Simulation summary

At the r²SCAN level, CaNiSiN (P4/nmm) shows an equilibrium crystal shape (ECS) elongation of 1, a Wulff shape flatness of 1.308, a fraction of the Wulff shape covered by the predominant {hkl} family of 49 %, a Wulff-averaged surface energy of 1.18 J m-2, an energy of formation of a 5 nm nanocrystal of -0.871 eV per atom and a sphericity of the equilibrium crystal shape of 0.90.
According to r2SCAN+rVV10, ScRu2Sn (Fm-3m) (remark: with most of the surface rearranged) has an equilibrium crystal shape (ECS) elongation of 1, a Wulff shape flatness of 1, a fraction of the Wulff shape covered by the predominant {hkl} family of 57 %, a Wulff-averaged surface energy of 2.167 J m-2, an energy of formation of a 5 nm nanocrystal of -0.284 eV per atom and a sphericity of the equilibrium crystal shape of 0.96.
According to r²SCAN, Sr2AlO4 (I4/mmm) (remark: with most of the surface rearranged) has an equilibrium crystal shape (ECS) elongation of 1, a Wulff shape flatness of 1.28, a fraction of the Wulff shape covered by the predominant {hkl} family of 35 %, a Wulff-averaged surface energy of 0.88 J m-2, an energy of formation of a 5 nm nanocrystal of -2.821 eV per atom and a sphericity of the equilibrium crystal shape of 0.91.
At the r²SCAN level, HfZrC2 (P4/mmm) shows an equilibrium crystal shape (ECS) elongation of 1.01, a Wulff shape flatness of 1, a Wulff-averaged surface energy of 1.78 J m-2, an energy of formation of a 5 nm nanocrystal of -0.828 eV per atom and a sphericity of the equilibrium crystal shape of 0.81.
According to r²SCAN, CrB-type NbB (Cmcm) has an equilibrium crystal shape (ECS) elongation of 1.02, a Wulff shape flatness of 1.06, a fraction of the Wulff shape covered by the predominant {hkl} family of 39 %, a Wulff-averaged surface energy of 3.31 J m-2, an energy of formation of a 5 nm nanocrystal of -0.552 eV per atom and a sphericity of the equilibrium crystal shape of 0.95.
At the r2SCAN+rVV10 level, BiTh3Te2 (P4/mmm) shows an equilibrium crystal shape (ECS) elongation of 1.01, a Wulff shape flatness of 1, a Wulff-averaged surface energy of 1.035 J m-2, an energy of formation of a 5 nm nanocrystal of -0.848 eV per atom and a sphericity of the equilibrium crystal shape of 0.93.
According to r2SCAN+rVV10, Ca3Cd4Sn4 (Immm) has an equilibrium crystal shape (ECS) elongation of 1.06, a Wulff shape flatness of 1.085, a fraction of the Wulff shape covered by the predominant {hkl} family of 34 %, a Wulff-averaged surface energy of 0.74 J m-2, an energy of formation of a 5 nm nanocrystal of -0.309 eV per atom and a sphericity of the equilibrium crystal shape of 0.96.
According to r²SCAN, D019 Fe3Ga has an equilibrium crystal shape (ECS) elongation of 1.11, a Wulff shape flatness of 1, a fraction of the Wulff shape covered by the predominant {hkl} family of 34 %, a Wulff-averaged surface energy of 1.888 J m-2, an energy of formation of a 5 nm nanocrystal of 0.095 eV per atom and a sphericity of the equilibrium crystal shape of 0.95.
According to r2SCAN+rVV10, TaFeP (Pnma) has an equilibrium crystal shape (ECS) elongation of 1.02, a Wulff shape flatness of 1, a fraction of the Wulff shape covered by the predominant {hkl} family of 38 %, a Wulff-averaged surface energy of 2.898 J m-2, an energy of formation of a 5 nm nanocrystal of -0.482 eV per atom and a sphericity of the equilibrium crystal shape of 0.95.
According to r2SCAN+rVV10, A15 V3Si (Pm-3n) has an equilibrium crystal shape (ECS) elongation of 1, a Wulff shape flatness of 1, a fraction of the Wulff shape covered by the predominant {hkl} family of 51 %, a Wulff-averaged surface energy of 2.80 J m-2, an energy of formation of a 5 nm nanocrystal of -0.248 eV per atom and a sphericity of the equilibrium crystal shape of 0.98.
According to r²SCAN, GaCrO3 (C2/c) has an equilibrium crystal shape (ECS) elongation of 1.002, a Wulff shape flatness of 1.38, a fraction of the Wulff shape covered by the predominant {hkl} family of 24 %, a Wulff-averaged surface energy of 1.55 J m-2, an energy of formation of a 5 nm nanocrystal of -2.119 eV per atom and a sphericity of the equilibrium crystal shape of 0.92.
According to r²SCAN, ZnNi2O3(O2) (C2/m) has an equilibrium crystal shape (ECS) elongation of 1.06, a Wulff shape flatness of 1.55, a fraction of the Wulff shape covered by the predominant {hkl} family of 43 %, a Wulff-averaged surface energy of 0.657 J m-2, an energy of formation of a 5 nm nanocrystal of -0.917 eV per atom and a sphericity of the equilibrium crystal shape of 0.82.